Calculated properties

formula  space group  method  result
ScTi2Al5  I4/mmm  r2SCAN  mean Bader charge on scandium atoms 1.27 e; mean Bader charge on titanium atoms 0.79 e; mean Bader charge on aluminum atoms -0.57 e
Ag2AuGa8  C2/m  r2SCAN  mean Bader charge on silver atoms -0.20 e; mean Bader charge on gold atoms -0.91 e; mean Bader charge on gallium atoms 0.16 e
TiMoP2  Imm2  r2SCAN  mean Bader charge on titanium atoms 1.46 e; mean Bader charge on molybdenum atoms 0.72 e; mean Bader charge on phosphorus atoms -1.09 e
Y5PtAu4  P4/mmm  r2SCAN  mean Bader charge on yttrium atoms 1.74 e; mean Bader charge on platinum atoms -1.90 e; mean Bader charge on gold atoms -1.70 e
Ti3IrCu2  Cmmm  r2SCAN  mean Bader charge on titanium atoms 1.36 e; mean Bader charge on iridium atoms -1.94 e; mean Bader charge on copper atoms -1.07 e
VMoPd4  P4/mmm  r2SCAN  mean Bader charge on vanadium atoms 1.08 e; mean Bader charge on molybdenum atoms 0.74 e; mean Bader charge on palladium atoms -0.45 e
C2H4N8O6  P-1  r²SCAN+rVV10  mean Bader charge on carbon atoms 0.86 e; mean Bader charge on hydrogen atoms 0.50 e; mean Bader charge on oxygen atoms -0.41 e; mean Bader charge on nitrogen atoms -0.16 e
C20H15OPS2  P-1  r²SCAN+rVV10  mean Bader charge on carbon atoms -0.17 e; mean Bader charge on hydrogen atoms 0.08 e; mean Bader charge on phosphorus atoms 3.25 e; mean Bader charge on oxygen atoms -1.52 e; mean Bader charge on sulfur atoms 0.26 e
K3UNb2O9  P-3m1  r²SCAN+U  mean Bader charge on potassium atoms 0.84 e; mean Bader charge on uranium atoms 2.84 e; mean Bader charge on niobium atoms 2.89 e; mean Bader charge on oxygen atoms -1.24 e
SrInMoF6  P-31c  r²SCAN+U  mean Bader charge on strontium atoms 1.74 e; mean Bader charge on indium atoms 0.98 e; mean Bader charge on molybdenum atoms 2.15 e; mean Bader charge on fluorine atoms -0.81 e
NbVCo2  P4/mmm  r2SCAN  mean Bader charge on niobium atoms 0.83 e; mean Bader charge on vanadium atoms 0.90 e; mean Bader charge on cobalt atoms -0.87 e
YIr2In5  Immm  r2SCAN  mean Bader charge on yttrium atoms 1.81 e; mean Bader charge on iridium atoms -1.59 e; mean Bader charge on indium atoms 0.27 e